Calculated properties

| Compound | Space group | Case | Method | Result |
|---|---|---|---|---|
| Hf$_6$Zr$_2$N | Fm$\bar{3}$m | - | r²SCAN | density of electronic states g(E) within roughly 0.4 eV on either side of the Fermi level 0.994 states/eV per atom |
| Zr$_3$Re$_8$Al | P3m1 | - | r²SCAN | density of electronic states g(E) within roughly 0.4 eV on either side of the Fermi level 0.700 states/eV per atom |
| Sr$_2$Mg$_2$SiGe | P4mm | neutral V$_\text{Sr}$ center (next to 4 Ge, 4 Mg and 1 Si), 24-atom supercell | r²SCAN | density of electronic states g(E) within roughly 0.4 eV on either side of the Fermi level 0.347 states/eV per atom |
| CoPt$_2$ | I4$_1$/amd | - | PBEsol+SOC | density of electronic states g(E) within roughly 0.4 eV on either side of the Fermi level 1.234 states/eV per atom; largest on-site spin moment 1.921 Bohr magnetons; largest orbital moment magnitude on any atom 0.081 Bohr magnetons |